DFT (r2SCAN) predicts that the neutral barium self-interstitial in Ba4Ni (Fdd2) (30-atom supercell) has a largest atomic shift in the host crystal of 1.288 Å.
DFT (PBEsol) gives Sr3CaZr4N8 (C2/m) (remark: doubtful: the cell and its end members may not have kept one structure) an energy relative to the composition-weighted average of CaZrN2 and SrZrN2 in their Imma forms of 32.98 meV per atom.
GAM gives MnFe6Co (I4/mmm) an electronic density of states near the Fermi level (within about 0.4 eV) of 0.867 states/eV per atom, a spin polarisation in the vicinity of the Fermi level of -41.47 % and a largest local magnetic moment (spin contribution) of 2.887 μ_B.
PBEsol+D3(BJ) predicts that AuBO2 (C2/c) (remark: doubtful: it includes the strain energy of another functional's geometry) has an E_form of -1.26 eV/atom.
hybrid DFT (HSE06) gives UCo4B (P6/mmm) (remark: doubtful) a largest local magnetic moment (spin contribution) of 2.775 μ_B.
DFT (r2SCAN) gives MnHgSe2(11-20) surface (R-3m) (t_film = 10.0 Å) a WF of 5.26 eV.
DD-PBE0 predicts that silicon on the gallium site in TlGaF6 (R-3) (sublattice concentration 1/4) (remark: doubtful) has a calculated largest spacing between adjacent energy levels near the Fermi level of 5.497 eV, a total spin magnetic moment of the cell of 0.000 μ_B and a largest local magnetic moment (spin contribution) of 0.000 μ_B.
DFT (PBEsol) predicts that Hf3Si2 (P4/mbm) has an electronic density of states near the Fermi level (within about 0.2 eV) of 0.708 states/eV per atom.
vdW-DF2 predicts that a neutral antimony vacancy in Sr5Ge2Sb (Fmmm) (32-atom supercell) has an electronic density of states near the Fermi level (within about 0.4 eV) of 0.382 states/eV per atom.
r²SCAN+D4 gives Cs2TeO2F4(010) surface (C2/m) (t_film = 9.4 Å) an EA of 2.44 eV.
PBEsol+D3 gives ZnSiO3 (Ibam) (remark: doubtful: the cells may differ in a second way, such as a distortion that only some of them made, so their differences needn't come from the stated change) a m_e* of 0.48 m0.
DFT (LDA) predicts that a neutral hydrogen vacancy in KH (Fm-3m) (32-atom supercell) has a calculated largest spacing between adjacent energy levels near the Fermi level of 2.225 eV and a calculated highest occupied to lowest unoccupied eigenvalue gap of 0.347 eV.
r²SCAN+rVV10 gives a sheet of CoTe (P4/nmm) (2 layers) a ⟨d_NN⟩ of 2.454 Å, a separation of the outermost nuclei along the surface normal of 9.271 Å and a mean layer spacing of 6.048 Å.
vdW-DF2 gives a 2D slab of In4Se3S (P2/m) (1L) (remark: doubtful) an ionisation energy of 6.37 eV.
hybrid DFT (HSE06) gives beryllium on the magnesium site (next to 4 Se) in Mg2Zn3SSe4 (Imm2) (sublattice concentration 1/10) a substitutional energy of 1.13 eV.
optB88-vdW gives tin on the indium site (site 2 of 5) in Sr2MgIn7 (P-4m2) (sublattice concentration 1/28) (remark: doubtful: it includes the strain energy of another functional's geometry) a substitutional energy of 0.33 eV.